First-principles data

r²SCAN run on Al on Ga's site near the interface of amorphous SiO2 on β-Ga2O3(-201), site 2.5 Å deep in the β-Ga2O3 layer from interface 1 (remark: one site in one model; a metastable level in HSE06; includes a wider rearrangement of the stack; involves a charge at which the stack's own anions bond to each other; the same calculation in HSE06 missed its lab check) finished: ε(+2/+1) − E_VBM(β-Ga2O3) = 0.35 eV
r²SCAN run on O vacancy with 2 N in place of 2 O beside it near the interface of amorphous Al2O3 on β-Ga2O3(-201), 1.1 angstroms inside the Al2O3 (amorphous) from interface 1 (remark: one site in one model; one charge is only metastable; the same calculation in HSE06 missed its lab check) finished: ε(-1/-2) − E_VBM(β-Ga2O3) = 3.86 eV